Q: What does HSE06 give for Al on Ga's site next to a vacancy of Ga in wurtzite GaN (P63mc) (charge -1, spin 1, about C1 symmetry, nucleus: Ga with 4 N at 1.92 to 1.95 Å, 1.93 Å from the atom with the most spin) (remark: the isotropic part lacks core polarization)?
A: The principal value of A(⁶⁹Ga) closest to zero is -45.0 MHz, the intermediate-magnitude principal value of the ⁶⁹Ga hyperfine tensor is -48.7 MHz and the principal value of A(⁶⁹Ga) with the greatest magnitude is -50.2 MHz.